r2SCAN+rVV10//rev-vdW-DF2 gives AlH(CH3)2* → AlH(CH3)* + CH3* on Al/Sc-terminated Al3Sc(111) with 10.3 Sc/nm² preadsorbed (1.16 nm² cell) (remark: the same calculation in rev-vdW-DF2 missed its lab check on clean surfaces' barriers; the program warned about an electronic state; it may split as it lands; further bonds break past the saddle) an activation energy from the adsorbed reactant of 0.32 eV.
RPBE//rev-vdW-DF2 predicts that CHCN(ads) → CH(ads) + CN(ads) on η2-phase CuAl(001), Al/Cu-terminated, Miller indices referred to axes b < c < a has an activation energy from the adsorbed reactant of 2.14 eV.
optB88-vdW//rev-vdW-DF2 gives Ru(dmbd)(CO)3* → Ru(CO)3* + dmbd* on Ru(10-15) + 5.9 NH/nm² (1.69 nm² cell, dmbd: 2,3-dimethylbutadiene) (remark: the same calculation in rev-vdW-DF2 missed its lab check on clean surfaces' barriers; the layer rearranges into a higher form than its reference, and a lower one may exist; an adsorbed state may be short-lived; the search may have missed a lower arrangement of the layer) an activation energy from the adsorbed reactant of 0.74 eV.
RPBE//rev-vdW-DF2 gives TaF5(ads) → TaF4(ads) + F(ads) on Si-terminated TaSi2(10-12) at an F precoverage of 15.7 nm⁻² (1.53 nm² cell) (remark: the surface itself rearranges; the layer rearranges into a lower form than its reference; an adsorbed state may be short-lived; it may split as it lands; the layer has a lower arrangement that the search missed; counts from the reactant's rearranged layer; the search may have missed a lower arrangement of the layer; may include a further rebuilding of the surface; the reactant is unbound in this method, so this means little) an activation energy from the adsorbed reactant of 0.57 eV.
RPBE//rev-vdW-DF2 gives the reaction CH3CHCHC(CH3)O* → CH3CCHC(CH3)O* + H* on Co/Si-terminated CoSi2(110) an activation energy from the adsorbed reactant of 0.99 eV and a transition-state level on the energy profile, with the gas-phase reactant as zero of 0.28 eV.
optB88-vdW//rev-vdW-DF2 predicts that the reaction Al(CH3)3* → Al(CH3)2* + CH3* on Al-terminated θ-CuAl2(001) precovered with 2.2 Me-amd per nm² (1.83 nm² cell, Me-amd: N,N'-dimethylacetamidinate) (remark: the same calculation in rev-vdW-DF2 missed its lab check on clean surfaces' barriers; the layer has a lower arrangement that the search missed) has an activation energy from the adsorbed reactant of 0.45 eV, a reverse activation barrier from the separately adsorbed products of 0.76 eV and a transition-state level on the energy profile, with the gas-phase reactant as zero of -0.87 eV.
RPBE//rev-vdW-DF2 predicts that the reaction Ni(CH3CH(CH2)NCHCHNCH(CH3)CH3)(iPr-dad)* → Ni(iPr-dad)* + CH3CH(CH2)NCHCHNCH(CH3)CH3* on Al-terminated NiAl(100) (iPr-dad: 1,4-diisopropyl-1,4-diazabutadiene) (remark: the saddle has no imaginary mode on a rigid slab; DFT didn't follow the whole path) has an activation energy from the adsorbed reactant of 0.85 eV.
optB88-vdW//rev-vdW-DF2 predicts that the reaction SiH2I2* → SiHI2* + H* on Si-terminated NbSi2(10-12) precovered with 7.8 CH3O per nm² (1.53 nm² cell) (remark: the same calculation in rev-vdW-DF2 missed its lab check on clean surfaces' barriers; the surface itself rearranges; it may split as it lands; the barrier may be too high, as the path starts above the reactants' lowest state; the layer rearranges into a higher form than its reference, and a lower one may exist; the barrier may be too low, as DFT didn't follow the whole path) has an activation energy from the adsorbed reactant of 1.46 eV.
r2SCAN+rVV10//rev-vdW-DF2 gives the reaction CH3CH2I* → CH3CHI* + H* on Mo(110) precovered with 1.7 C6H6 per nm² (1.75 nm² cell) (remark: the same calculation in rev-vdW-DF2 missed its lab check on clean surfaces' barriers; only an estimate, as no saddle converged; a reactant or product has no intact minimum; further bonds break past the saddle) an activation energy from the adsorbed reactant of 0.12 eV.
r2SCAN+rVV10//rev-vdW-DF2 gives the reaction Ir(cod)(Cp)* → Ir(cyclo[CCH2CH2CHCHCH2CH2CH])(Cp)* + H* on Ir(111) precovered with 7.4 O per nm² (1.61 nm² cell, cod: 1,5-cyclooctadiene) (remark: the same calculation in rev-vdW-DF2 missed its lab check on clean surfaces' barriers; the barrier may be too high, as the path starts above the reactants' lowest state) an activation energy from the adsorbed reactant of 1.37 eV and a transition-state energy relative to that on the clean surface, both referenced to the gas phase of 0.89 eV.
rev-vdW-DF2 predicts that scission of surface-bound W(CH3)Br4 into surface-bound WBr4 and CH3 on W(110) (remark: this method missed its lab check; the saddle has no imaginary mode on a rigid slab; further bonds break past the saddle) has an activation energy from the adsorbed reactant of 0.03 eV.
optB88-vdW//rev-vdW-DF2 gives the reaction HI* → H* + I* on Si-terminated NiSi2(111) precovered with 6.9 I per nm² (1.15 nm² cell) (remark: the same calculation in rev-vdW-DF2 missed its lab check on clean surfaces' barriers; an adsorbed state may be short-lived) an activation energy from the adsorbed reactant of 0.51 eV.
RPBE//rev-vdW-DF2 gives the dissociation step Mo(NH3)(PF3)3(ad) → Mo(PF3)3(ad) + NH3(ad) on β-Mo2N(001) with mixed Mo/N termination an activation energy from the adsorbed reactant of 0.03 eV.
optB88-vdW//rev-vdW-DF2 gives the reaction Si2Cl6* → SiCl2SiCl3* + Cl* on Ni/Si-terminated NiSi(111) precovered with 1.7 CH2CHCH2 per nm² (1.16 nm² cell) (remark: the same calculation in rev-vdW-DF2 missed its lab check on clean surfaces' barriers) an activation energy from the adsorbed reactant of 0.70 eV, a transition-state level on the energy profile, with the gas-phase reactant as zero of -0.13 eV and a transition-state energy relative to that on the clean surface, both referenced to the gas phase of 0.12 eV.
r2SCAN+rVV10//rev-vdW-DF2 predicts that the reaction SiH2I2* → SiHI2* + H* on Co/Si-terminated CoSi(100) precovered with 4.3 PF3 per nm² (1.17 nm² cell) (remark: the same calculation in rev-vdW-DF2 missed its lab check on clean surfaces' barriers; the slab's lower magnetic state isn't used) has an activation energy from the adsorbed reactant of 0.15 eV, a reverse activation barrier from the separately adsorbed products of 0.37 eV and a transition-state level on the energy profile, with the gas-phase reactant as zero of -0.91 eV.
RPBE//rev-vdW-DF2 predicts that N2O* → NO* + N* on Rh(111) precovered with 9.9 CO/nm² (1.01 nm² cell) (remark: the barrier may be too high, as the path starts above the reactants' lowest state; the barrier may be too low, as DFT didn't follow the whole path; an earlier saddle may be higher; the reactant is unbound in this method, so this means little) has an activation energy from the adsorbed reactant of 0.86 eV.